* NiCu5Al2 intermetallic (space group P4/mmm, tetragonal), neutral Ni on the Cu site (next to 4 Al, 6 Cu and 2 Ni), 32-atom cell: BLYP density of electronic states g(E) within roughly 0.4 eV on either side of the Fermi level 0.386 states/eV per atom
* CaYIr4 intermetallic (space group F-43m, cubic), substitutional Sr on the Y site, 1 in 4: vdW-DF-cx density of electronic states g(E) within roughly 0.4 eV on either side of the Fermi level 0.801 states/eV per atom
* Ba4GeP (space group Fddd), Ga substituting for Ge, 1 in 4: DFT (PBEsol) density of electronic states g(E) within roughly 0.4 eV on either side of the Fermi level 0.725 states/eV per atom
* Sr3Zn3Ga (space group P-1): r2SCAN meta-GGA density of electronic states g(E) within roughly 0.4 eV on either side of the Fermi level 0.624 states/eV per atom
* Y3PdNiCuAl3 (space group P3, trigonal): HSE06 hybrid DFT density of electronic states g(E) within roughly 0.4 eV on either side of the Fermi level 0.560 states/eV per atom
* Ti3Ir intermetallic (space group Immm, orthorhombic): r2SCAN+SOC density of electronic states g(E) within roughly 0.4 eV on either side of the Fermi level 0.950 states/eV per atom
* Ag5In intermetallic (space group R3m, rhombohedral), substitutional Mg on the In site, 1 in 4: HSE12s (remark: doubtful) density of electronic states g(E) within roughly 0.4 eV on either side of the Fermi level 0.244 states/eV per atom
* Hf2CoCu3Al2 (space group P3m1), neutral Al interstitial, 32-atom cell: r2SCAN meta-GGA density of electronic states g(E) within roughly 0.4 eV on either side of the Fermi level 0.399 states/eV per atom
* Nb9Bi2S16 (niobium bismuth sulfide) (space group Cm, monoclinic), close pair: r2SCAN+D3(BJ)-ATM+SOC density of electronic states g(E) within roughly 0.4 eV on either side of the Fermi level 0.461 states/eV per atom
* MgCuSb (space group Cmc21), neutral Li interstitial, 24-atom cell: r2SCAN meta-GGA density of electronic states g(E) within roughly 0.4 eV on either side of the Fermi level 0.179 states/eV per atom
* MgTiGa2 intermetallic (space group P4/mmm, tetragonal), substitutional Al on the Mg site, 1 in 8: HSE06 hybrid DFT density of electronic states g(E) within roughly 0.4 eV on either side of the Fermi level 0.316 states/eV per atom
* TaMo4Si3 (tantalum molybdenum silicide) (space group C2/c, monoclinic), neutral vacancy on the Ta sublattice, 32-atom cell: r2SCAN+SOC density of electronic states g(E) within roughly 0.4 eV on either side of the Fermi level 0.578 states/eV per atom
* LaPt4Zn intermetallic (space group F-43m, cubic), substitutional Ag on the Pt site, 1 in 16: r2SCAN meta-GGA density of electronic states g(E) within roughly 0.4 eV on either side of the Fermi level 0.369 states/eV per atom
* Sr2MgAg3Al4 intermetallic (space group P-4m2, tetragonal), neutral Ag self-interstitial, 30-atom cell: HSE06 hybrid DFT density of electronic states g(E) within roughly 0.4 eV on either side of the Fermi level 0.419 states/eV per atom
* Li2InSbSe4 (space group I-4m2): WC density of electronic states g(E) within roughly 0.4 eV on either side of the Fermi level 0.155 states/eV per atom
* YRuSi (yttrium ruthenium silicide) (space group P4/nmm, tetragonal), substitutional Pd on the Ru site, 1 in 8: optB86b-vdW density of electronic states g(E) within roughly 0.4 eV on either side of the Fermi level 0.620 states/eV per atom